Computed values

compound; case; method; remark; quadrupole coupling C_Q of ¹⁷O [MHz]; field-gradient asymmetry η
amorphous InGaZnO4 (a-InGaZnO4); "O atom (bonded to 2 Ga and 1 Zn; 2.77 Å from the defect) at an O vacancy (charge 0; the missing O was bonded to 3 In and 1 Ga; nearest metals In at 1.7 Å, In at 2.2 Å, Ga at 2.2 Å, In at 2.3 Å and Ga at 3.5 Å)"; DFT-r2SCAN; "such values missed their lab check; a learned potential made the glass; it may ionize in a larger cell"; 4.59; 0.55